Compound	Symmetry	Theory	Heat of formation [eV per atom]
Ca2VWO6	P21/c	DFT-r2SCAN	-2.90
Rh2Tl3	I4/mcm	DFT-r2SCAN	0.05
Ba1 O2 Sr1	#123	r2SCANh	-2.81
Rb1 S3 Ta1	#36	r2SCAN+rVV10	-1.33